Simulation summary

[PET-OMat-S (machine-learned potential)] MnFe5Co2 [I4/mmm] (remark: without LO-TO splitting): maximum zone-center phonon frequency (no LO-TO splitting) = 313 cm-1